Calculated properties

formula & symmetry & system & method & remark & result \\
\hline
2H-MoS$_2$ & P6$_3$/mmc, no. 194 & C-N pair ($\mathrm{C_{S}}$–$\mathrm{N_{S}}$), 2H polytype, at the measured lattice, charge -1, C3v symmetry, local vibrational mode: the highest of 4, 2-fold degenerate & HSE & - & harmonic frequency ω 753 cm^-1 \\
a-SiO$_2$ (4.1 OH/nm²) & - & band of the bend of OH bonded to Si (the highest in wavenumber of 3 such; one mode per cell), supercell cross-section 1.5 nm² & HSE06-D3(BJ) & such values missed their lab check in r2SCAN+rVV10; one small patch, and a learned potential made the glass & harmonic frequency ω 1153 cm^-1 \\
bare Cu(111) & - & band of the Mo-Cl stretch of Cl bonded to Mo (one mode per cell) at the reacting site after the step MoO2Cl2 → MoO2Cl* + Cl*, 0.9 nm² cell & GGA-PBEsol & such values missed their lab check in r2SCAN+rVV10; the product may have lower forms & harmonic frequency ω 421 cm^-1 \\
cubic In$_2$O$_3$ & - & C-Ti pair ($\mathrm{C_{O}}$–$\mathrm{Ti_{In}}$), charge +2, C1 symmetry, local vibrational mode: the highest of 2, mainly a stretch of O-C & PBEsol at r²SCAN's lattice & its lab check passed, but had no case like this & harmonic frequency ω 1059 cm^-1 \\
zinc-blende ZnS(110) slab bearing two intact H$_2$S, one SH and one H for every three surface Zn atoms & - & band of the wag of SH2 bonded to Zn (mixed with the rock of SH2 bonded to Zn; the lower in wavenumber of 2 such; 2 modes per cell) at the reacting site before the step S-H* + HfCl4 → S-HfCl3* + HCl, supercell cross-section 1.2 nm² & r²SCAN+rVV10 & - & mean harmonic wavenumber weighted by IR intensity 512 cm^-1; harmonic frequency of the deuterated isotopologue (D replacing H) 373 cm^-1 \\
β-Si$_3$N$_4$(0001) with surface densities of 6.0 nm⁻² for NH$_2$ and 6.0 nm⁻² for NH & - & band of the skeletal bend at Ru bonded to six C and N (mixed with the skeletal bend at C bonded to O and Ru; skeletal bend at CH bonded to two C and Ru; one mode per cell) at the reacting site after the step Ru(chd)(CO)3 → Ru(chd)(CO)2* + CO (chd = 1,3-cyclohexadiene), supercell cross-section 1.5 nm² & r²SCAN+rVV10 & such values missed their lab check in r2SCAN+rVV10; the product may have lower forms; less sure, as it couples to atoms that were held & harmonic frequency ω 631 cm^-1 \\
a-InGaZnO$_4$ (6.9 OH/nm²) & - & band of the antisymmetric C-H stretch of CH3 bonded to C (mixed with the antisymmetric C-H stretch of CH2 bonded to C and Zn; 3 modes per cell) at the reacting site before the step O-H* + O-ZnEt* → (O)2Zn* + C2H6 (earlier: ZnEt2 binds at O-H and loses Et as C2H6), supercell cross-section 1.2 nm² & rev-vdW-DF2 & such values missed their lab check in r2SCAN+rVV10; one small patch, and a learned potential made the glass & mean harmonic wavenumber weighted by IR intensity 2984 cm^-1 \\
Si(111):H with one H on every atop site & - & band of the C-C stretch of CH3 bonded to C (mixed with the rock of CH3 bonded to C; the higher in wavenumber of 2 such; 3 modes per cell) at the reacting site after the step Si-H* + Hf(NEtMe)4 → Si-Hf(NEtMe)3* + HNEtMe, supercell cross-section 1.2 nm² & GGA-PBEsol & the product may have lower forms & mean harmonic wavenumber weighted by IR intensity 1045 cm^-1 \\
tungstenite (WS$_2$) & P6$_3$/mmc, no. 194 & vacancy-H pair ($\mathrm{V_{W}}$–$\mathrm{H_{i}}$), 2H polytype, at the measured lattice, charge -1, Cs symmetry, local vibrational mode: the 2nd highest of 3, a bend or wag of H across its bond to S & HSE & the ground state's spin is unsure & harmonic frequency ω 713 cm^-1 \\
uncovered (110) face of molybdenum & - & band of the C-C stretch of C bonded to two C and two Mo (mixed with the bend of CH bonded to two C and two Mo; C-C stretch of CH bonded to two C and Mo; one mode per cell) at the reacting site after the step C5H5* → C5H4* + H* (earlier: Cp is adsorbed alone), supercell cross-section 1.1 nm² & GGA-PBEsol & such values missed their lab check in r2SCAN+rVV10; the product may have lower forms & harmonic frequency ω 1247 cm^-1 \\
fluorinated hexagonal La2O3(0001), with 15.0 F per nm² & - & band of the antisymmetric La-O stretch of O bonded to three La (one mode per cell), supercell cross-section 1.2 nm² & r²SCAN+rVV10 & such values missed their lab check in r2SCAN+rVV10; one of several forms of this termination & harmonic frequency ω 483 cm^-1 \\
w-AlN & - & N-N pair ($\mathrm{N_{i}}$–$\mathrm{N_{i}}$), charge -2, Cs symmetry, local vibrational mode: the highest of 2 & r²SCAN & - & harmonic frequency ω 1049 cm^-1; harmonic frequency with ¹⁵N substituted for ¹⁴N at both N atoms of the defect 1027 cm^-1; harmonic wavenumber ν̃ with one nitrogen-14 atom 1.52 Å from the defect's nitrogen replaced by nitrogen-15 1041 cm^-1 \\
hydroxylated monoclinic HfO2(-111), with 2.3 terminal OH and 2.3 bridging OH per nm² & - & band of the C-C stretch of CH3 bonded to C (mixed with the C-C stretch of CH2 bonded to C and Si; one mode per cell) at the reacting site after the step O-H* + Si(nPr)Cl3 → O-Si(nPr)Cl2* + HCl, 1.3 nm² cell & r²SCAN+rVV10 & such values missed their lab check in r2SCAN+rVV10; the product may have lower forms & harmonic frequency ω 1047 cm^-1; harmonic frequency of the deuterated isotopologue (D replacing H) 861 cm^-1 \\
uncovered (0001) face of ruthenium & - & band of the antisymmetric deformation of CH3 bonded to three Ru (2 modes per cell) at the reacting site before the step Me* → CH2* + H* (earlier: Me is adsorbed alone), supercell cross-section 1.0 nm² & rev-vdW-DF2 & such values missed their lab check in r2SCAN+rVV10 & mean harmonic wavenumber weighted by IR intensity 1276 cm^-1 \\
2H-WSe$_2$ & - & Nb-H pair ($\mathrm{Nb_{W}}$–$\mathrm{H_{i}}$), 2H polytype, at the measured lattice, charge 0, C2v symmetry, local vibrational mode: the 3rd highest of 4 & r²SCAN & - & harmonic frequency ω 802 cm^-1; harmonic frequency with the defect's H replaced by D 570 cm^-1 \\
monoclinic ZrO2 & P21/c & Mg on Zr's site next to N on O's site, charge +2, at a 3-fold site of O, C1 symmetry, local vibrational mode: the highest of 2, mainly a stretch of O-N & HSE06 at r²SCAN's lattice & its lab check passed, but had no case like this & harmonic frequency ω 1262 cm^-1 \\
4H-SiC & - & P-vacancy pair ($\mathrm{P_{Si}}$–$\mathrm{V_{Si}}$), 4H polytype, charge -2, C1 but nearly Cs symmetry, further mode above the host's phonon bands: the highest of 2, largest on a C with 3 Si as neighbours & r²SCAN & - & harmonic frequency ω 1000 cm^-1 \\
pristine α-Al$_2$O$_3$(0001) & - & band of the Si-O stretch of O bonded to three Al and Si (mixed with the symmetric Al-O stretch of O bonded to three Al and Si; one mode per cell) at the reacting site after the step SiMe2(NMe2)2 → SiMe2(NMe2)* + NMe2*, supercell cross-section 1.4 nm² & rev-vdW-DF2 & such values missed their lab check in r2SCAN+rVV10; other bonds also changed, which the equation doesn't show; the product may have lower forms & harmonic frequency ω 761 cm^-1 \\
bare Ge(100), with buckled dimers (p(2×2)) & - & band of the skeletal bend at Ge bonded to three Ge and N (mixed with the motion of the slab's own bonds; skeletal bend at N bonded to two C and Ge; one mode per cell) at the reacting site after the step Hf(NMe2)4 → Hf(NMe2)3* + NMe2*, 1.3 nm² cell & GGA-PBEsol & another conformer than in r2SCAN+rVV10; the product may have lower forms & harmonic frequency ω 289 cm^-1 \\
zinc-blende AlAs & F-43m & C on As's site next to a vacancy of As, charge 0, Cs symmetry, local vibrational mode: the 8th highest of 11 found about its light atoms, mostly of atoms other than the defect's C, in a phonon gap & r²SCAN & its lab check passed, but had no case like this; the defect has a further local mode, which wasn't calculated & harmonic frequency ω 290 cm^-1 \\
clean β-Ga$_2$O$_3$(010) slab & - & band of the skeletal bend at Mo bonded to Cl and four O (mixed with the skeletal bend at Ga bonded to Cl and three O; one mode per cell) at the reacting site after the step MoO2Cl2 → MoO2Cl* + Cl*, supercell cross-section 1.4 nm² & GGA-PBEsol & such values missed their lab check in r2SCAN+rVV10; other bonds also changed, which the equation doesn't show; the product may have lower forms; less sure, as it couples to atoms that were held & harmonic frequency ω 431 cm^-1 \\
uncovered (111) face of aluminum & - & band of the antisymmetric C-H stretch of CH3 bonded to N (mixed with the symmetric C-H stretch of CH3 bonded to N; the lower in wavenumber of 2 such; 6 modes per cell) at the reacting site after the step Hf(NMe2)4 → Hf(NMe2)3* + NMe2*, supercell cross-section 1.1 nm² & r²SCAN+rVV10 & such values missed their lab check in r2SCAN+rVV10; the product may have lower forms & mean harmonic wavenumber weighted by IR intensity 2971 cm^-1; 0→1 transition wavenumber (Morse oscillator estimate) 2835 cm^-1; harmonic frequency of the deuterated isotopologue (D replacing H) 2200 cm^-1 \\
argutite (GeO$_2$) & - & Si-vacancy pair ($\mathrm{Si_{Ge}}$–$\mathrm{V_{O}}$), charge 0, C2v symmetry, local vibrational mode: the 2nd highest of 2, in a phonon gap & HSE06 at r²SCAN's lattice & its lab check passed, but had no case like this; may lie within the host's longitudinal optical band & harmonic frequency ω 480 cm^-1 \\
ZrSiO4 & I41/amd & vacancy of O next to interstitial H, charge -3, C1 symmetry, local vibrational mode: the highest of 3, mainly a stretch of Zr-H & HSE06 at r²SCAN's lattice & - & harmonic frequency ω 1676 cm^-1 \\
B4 ZnO & - & Cu-Si pair ($\mathrm{Cu_{Zn}}$–$\mathrm{Si_{Zn}}$), charge +1, C1 symmetry, local vibrational mode: the 6th highest of 6, mostly of atoms other than the defect's Si, in a phonon gap & r²SCAN & its lab check passed, but had no case like this & harmonic frequency ω 291 cm^-1; ω$_{harm}$ (defect ²⁸Si → ³⁰Si) 290 cm^-1 \\
ZB InP & - & C-vacancy pair ($\mathrm{C_{P}}$–$\mathrm{V_{P}}$), charge +2, Cs symmetry, local vibrational mode: the 2nd highest of 3 & RPBE at r²SCAN's lattice & - & harmonic vibrational frequency (64-site supercell, single k-point) 545 cm^-1 \\
uncovered (111) face of iridium & - & band of the rock of CH3 bonded to N (mixed with the antisymmetric deformation of CH3 bonded to N; the highest in wavenumber of 4 such; 3 modes per cell) at the reacting site after the step Hf(NMe2)4 → Hf(NMe2)3* + NMe2*, supercell cross-section 1.0 nm² & r²SCAN+rVV10 & such values missed their lab check in r2SCAN+rVV10; the product may have lower forms & mean harmonic wavenumber weighted by IR intensity 1267 cm^-1 \\
H/Si$_{0.5}$Ge$_{0.5}$(100)-(2×1) with two H per dimer (one on each atom) & - & gain peak (mostly the Ge-H stretch of GeH bonded to three Si) in the infrared difference spectrum (after less before, reacting groups only, field normal to the surface, 20 cm-1 line width) of the step Si-H* + Hf(NEtMe)4 → Si-Hf(NEtMe)3* + HNEtMe, supercell cross-section 1.2 nm² & r²SCAN+rVV10 & one random arrangement of the alloy; the product may have lower forms & harmonic frequency ω 2045 cm^-1 \\
uncovered (111) face of rhodium & - & band of the antisymmetric deformation of CH3 bonded to C (the higher in wavenumber of 2 such; 3 modes per cell) at the reacting site after the step ZnEt2 → ZnEt* + Et*, supercell cross-section 1.0 nm² & r²SCAN+rVV10 & such values missed their lab check in r2SCAN+rVV10; the product may have lower forms & mean harmonic wavenumber weighted by IR intensity 1471 cm^-1; harmonic frequency of the deuterated isotopologue (D replacing H) 1060 cm^-1 \\
wurtzite GaN & P63mc & In on Ga's site next to interstitial Be, charge +2, Cs symmetry, local vibrational mode: the 2nd highest of 5 & HSE06 at r²SCAN's lattice & - & harmonic frequency ω 842 cm^-1 \\
HfZrO4 & Pc & N on O's site next to Sr on Hf's site, polar orthorhombic phase, Hf and Zr in alternate (001) planes, charge +1, at a 3-fold site of O, C1 symmetry, local vibrational mode: the only one & HSE06 at r²SCAN's lattice & its lab check passed, but had no case like this & harmonic frequency ω 972 cm^-1 \\